According to rev-vdW-DF2, pseudomorphic Fe on fcc Co(110) (remark: the same calculation in r2SCAN+rVV10 missed its lab check on wetting) has a layer 1 addition energy per atom, relative to the equilibrium bulk metal (negative: wets) of 0.00 eV, a per-atom energy of added monolayer 2 with the unstrained bulk metal as zero of 0.18 eV, a per-atom energy of added monolayer 3 with the unstrained bulk metal as zero of 0.11 eV, an energy per unit area to cover the bare substrate with one monolayer taken from the bulk metal of 0.00 J m⁻², a −E_ads per atom for the first monolayer, relative to free atoms (positive = bound) of 5.03 eV and an energy of the substrate-capped first monolayer relative to the uncapped overlayer, per film atom of 0.08 eV.
At the PBEsol level, substitutional W on the Pd site at the 1/2⟨110⟩ edge dislocation in palladium (space group Fm-3m, #225) (Burgers vector 1/2⟨110⟩, line along ⟨112⟩, glide plane (111), one defect per 9.5 Å of line) (remark: the same calculation in r2SCAN missed its lab check; only the best place tried, as it's hardly bound or is repelled) shows a binding energy to the dislocation (positive = attractive) of -0.04 eV.
According to HSE06-D3(BJ)//r²SCAN+rVV10, the reaction Sn(hfac)2* + 2 F* → Sn vacancy + SnF2(hfac)2(g) at a top Sn atom (originally bonded to 6 F) on SnF4 (001) surface (1.65 nm² cell) (remark: not checked against measurements) has an energy change on desorption of the etch product of 2.66 eV.
At the r²SCAN+rVV10 level, 2,2,6,6-tetramethyl-3,5-heptanedione (enol) adsorbed on α-cristobalite SiO2(101) with 4.9 single silanols per nm² (coverage 0.61 per nm², intact) (remark: this method missed its lab check) shows an energy of adsorption, negative when adsorption is favorable of -1.17 eV.
At the ωB97M-V/SMD//B3LYP-D4 level, the aqueous cleavage of the Sn-O bond of Sn(OH)3-OSn(OH)3 (a cluster model of SnO2) by F⁻ (2 further explicit waters, etchant at 1 mol/L, a path on which the metal first binds the new group) (remark: this method missed its lab check; the change with temperature is unreliable; the metal has fewer neighbors than in many solids, so may react far more easily than its film; the metal may hold too few waters; ωB97M-V's barriers on metals are below measured ones; forms with a further bridge, which can be much lower, were left out) shows a Gibbs free energy barrier at 80 °C (largest rise from the reactants or any preceding minimum) of 45.5 kJ/mol and a log₁₀(k_TST/s⁻¹) per bond (80 °C, [etchant] = 1 M) of 6.1.
According to ωB97M-V/SMD//B3LYP-D4 with no outer waters, aqueous C2H2O3²⁻ (singlet; ligand, in any protonation state: glycolate) has a net atomic charge of the most negative donor atom from IAO population analysis of -1.06 e.
At the r²SCAN molecular dynamics level, the recoil ejection of Cl from the surface of initially bare Cu(111), then modified (added Cl: 6.1 per nm²) (kick along the outward normal to the Cl atom, which has 3 Cl-Cu bonds to the surface and is outermost, 0.66 nm² cell at 0 K, one trajectory after a recoil of 3.812 eV) shows a spin moment inside the atomic spheres of the chlorine at 13.27 fs of 0.00 μB, a spin moment inside the atomic spheres of the chlorine at 24.9 fs of 0.00 μB, a spin moment inside the atomic spheres of the chlorine at 41.75 fs of 0.00 μB, a spin moment inside the atomic spheres of the chlorine at 63.04 fs of 0.00 μB and a spin moment inside the atomic spheres of the chlorine at 84.55 fs of 0.35 μB.
According to PBEsol at r²SCAN's lattice, a pair made of an interstitial H atom and Si-site As in 4H-carborundum (4H polytype, charge 0, Cs symmetry, local vibrational mode: the highest of 3) has a harmonic vibrational wavenumber of 1455 cm-1.
At the ωB97M-V//ωB97X-D3(BJ) level, gaseous SiCl3Br (name: bromotrichlorosilane) shows a Si(3s) character of the attached electron's orbital at the anion's equilibrium geometry of 30 %, a Cl(3p) character of the attached electron's orbital at the anion's equilibrium geometry of 23 %, a Br(4p) character of the attached electron's orbital at the anion's equilibrium geometry of 22 %, a Si(3p) character of the attached electron's orbital at the anion's equilibrium geometry of 19 %, an added-electron orbital character not attributable to occupied free-atom shells (geometry-optimized anion) of 4 % and a √⟨r²⟩ of the excess-electron orbital at the anion's equilibrium structure of 2.2 Å.
At the HSE06 ΔSCF on r²SCAN+rVV10 geometries level, an O atom (in C12H27HfO3; bonded to C and Hf; accepting an H bond from O; O-C 1.42 Å, O-Hf 2.00 Å; one of 2 alike) of the adsorbed product of the step O-H* + Hf(OtBu)4 → O-Hf(OtBu)3* + tBuOH on hydroxylated α-Al2O3(0001) termination with 15.3 μ-OH/nm² (coverage 0.73 per nm²) (remark: not checked against measurements; the product may have lower forms) shows a core-level O 1s binding-energy shift (relative to O bonded to C and Hf in gaseous Hf(OtBu)4) of -1.50 eV.
At the r²SCAN-D4//ωB97X-D3(BJ) level, gaseous NiCl2(NCMe) (name: (acetonitrile)dichloronickel) (remark: the singlet is spin-contaminated, so the true gap is probably about twice this) shows a S–T gap E_singlet − E_triplet (without ZPVE) of 0.48 eV.
According to r²SCAN with HSE06 band edges + a polaron self-interaction correction, Zr-site B in hafnium zirconate (space group Cmmm, #65) (remark: such peaks were too low in GaN; this method missed its lab check on levels) has a free-to-bound emission peak (radiative electron capture, initial q = 0) of 2.77 eV.
At the r²SCAN + T-matrix and Boltzmann transport level, Ga-site Ni in hexagonal gallium mononitride (neutral, 3 unpaired electrons, 1e20 defects/cm³) (remark: this method missed its lab check; leaves out scattering by the defect's spin or reorientation) shows a 300 K lattice thermal conductivity k⊥c of 218 W/(m·K) and a c-axis lattice thermal conductivity κL at 300 K of 220 W/(m·K).
According to ωB97M-V//ωB97X-D3(BJ), the gas-phase ion-pair formation e⁻ + RuCpCl → RuCl⁺ + Cp⁻ + e⁻ (remark: not checked against measurements; unsure, as CCSD(T) disagrees) has a thermochemical onset at 0 K of 10.75 eV.
According to B2GP-PLYP-D3(BJ)//ωB97X-D3(BJ), the gas-phase dissociative electron attachment e⁻ + Si(SiMe3)Cl3 → SiCl3 + SiMe3⁻ (remark: not checked against measurements) has a thermochemical onset at 0 K of 2.80 eV.
At the LC-ωPBE-D3(BJ)/SMD//B3LYP-D4 with no outer waters level, [Fe(H2O)6]²⁺ + C2H6O7P2²⁻ = [Fe(C2H6O7P2)(H2O)4] + 2 H2O (aqueous) (ligand, in any protonation state: 1-hydroxyethane-1,1-diphosphonate) (remark: the same calculation in ωB97M-V/SMD missed its lab check; the method's mean absolute error on like measurements is 8.8 log units) shows a log10 of the association constant at 25 °C of 15.0.